With r²SCAN, we obtain for Cu2VO3(PO4) in Cm an electron density-of-states effective mass of 9.4 mₑ, a Nc at 300 K of 7.3e+20 cm⁻³, a ΔE to next CB (same spin) of 0.07 eV, a hole effective mass of 6.4 mₑ, a density of states effective mass of holes of 13 mₑ and a Nv at 300 K of 1.1e+21 cm⁻³.
With r2SCAN+rVV10, we obtain for MgIn2Te4 in I-4 a per-atom electron population of the occupied In(5s) states of 1.1, a mean energy of the filled indium 5s states measured from the valence band edge of -5.74 eV, a per-atom electron population of the occupied In(5p) states of 1.8, a per-atom electron population of the occupied Te(5s) states of 1.8, a mean energy of the filled tellurium 5s states measured from the valence band edge of -10.51 eV and a per-atom electron population of the occupied Te(5p) states of 4.6.